Computed values

When K2SnTe3 [Cmce] is calculated with r²SCAN+rVV10, the shear modulus is 10.9 GPa, the Young's modulus is 27.3 GPa, the Poisson ratio is 0.26, the density is 4.49 g/cm³, the hydrostatic bulk modulus is 18.6 GPa and the universal anisotropy index is 0.68.

When L12 ScIr3 is calculated with r2SCAN, the wavelength (dip in reflectance) is 430 nm and the reflectance (dip in reflectance) is 44 %.

When barium yttrium tantalate [C2/m] is calculated with r2SCAN, the energy above hull is 0.0 meV/atom, the cohesive energy is 6.80 eV/atom, the density is 7.05 g/cm³ and the formation energy with spin-orbit coupling is -3.476 eV/atom.

When Ni8Ga [I4/mmm] is calculated with r2SCAN, the unscreened plasma energy of free electrons is 5.66 eV, the least unscreened plasma energy over polarisations is 5.60 eV, the lowest plasmon is 11.81 eV, the plasmonic quality −ε1/ε2 at 633 nm is 0.53, the sunlight absorbed by an opaque piece is 29 % and the daylight through a 10 nm film is 22 %.

We ran r2SCAN on Sc4Ti2Ge3C3 [C2/c] and found that its states at the Fermi level is 0.41 per eV per atom.

When Hf5Ni2Ir [I4/mcm] is calculated with r2SCAN, the mean Bader charge (Hf) is 1.29 e, the mean Bader charge (Ni) is -1.68 e and the mean Bader charge (Ir) is -3.10 e.

When C10H8Br2Cl2CuN2 [P2_1/c] is calculated with HSE06, the sizes of the largest moments within atomic spheres (Cu) is 0.68 μB.

We ran GW (G0W0 from r²SCAN) on BaSr2MgSi2O8 [P-3m1] and found that its calculated least direct gap is 8.04 eV, its quasiparticle weight at valence top is 0.79, its quasiparticle weight at conduction bottom is 0.86, its calculated band gap with spin-orbit coupling is 7.85 eV and its calculated least direct gap with spin-orbit coupling is 8.04 eV.

We ran r2SCAN on Mg2Pd3In [P-3m1] and found that its interband ε2 (0.5 eV) is 51, its interband ε2 (0.75 eV) is 12, its interband ε2 (1 eV) is 5.1, its interband ε2 (1.25 eV) is 3.0, its interband ε2 (1.5 eV) is 2.4 and its interband ε2 (2 eV) is 4.2.

When C6H7BrN2O3Pb [P2_1/c] is calculated with r²SCAN+rVV10, the mean Bader charge (Pb) is 1.41 e, the mean Bader charge (C) is 0.66 e, the mean Bader charge (O) is -1.26 e, the mean Bader charge (N) is -1.31 e, the mean Bader charge (H) is 0.24 e and the mean Bader charge (Br) is -0.67 e.

We ran r²SCAN+U on Rb2NaFeF6 [Fm-3m] and found that its largest spin moment within a sphere is 4.09 μB.

We ran r2SCAN on NaAlH3BP2O10 [C2/c] and found that its electron mass (at 8° from a) is 0.49 m_e, its electron mass (along b) is 0.51 m_e and its electron mass (at 8° from the normal to the ab plane) is 0.53 m_e.

When C28H24CoN4O10 [P-1] is calculated with r²SCAN+rVV10, the electrons per atom (filled shells, C 2p) is 2.6, the band centre from the valence band top (filled shells, C 2p) is -6.15 eV, the electrons per atom (filled shells, O 2p) is 4.7 and the band centre from the valence band top (filled shells, O 2p) is -4.50 eV.

When Rb2ScPuO6 [Fm-3m] is calculated with r2SCAN, the energy above hull is 30 meV/atom, the cohesive energy is 5.24 eV/atom, the density is 6.39 g/cm³ and the formation energy with spin-orbit coupling is -2.721 eV/atom.

We ran HSE06 on FrRbHgF4 [I4mm] and found that its calculated least direct gap is 5.11 eV, its calculated band gap with spin-orbit coupling is 3.56 eV and its calculated least direct gap with spin-orbit coupling is 4.92 eV.

When Ca5Pd2Bi [I4/mcm] is calculated with r2SCAN, the reflectance (450 nm) is 39 %, the reflectance (550 nm) is 40 %, the reflectance (633 nm) is 42 % and the reflectance (650 nm) is 42 %.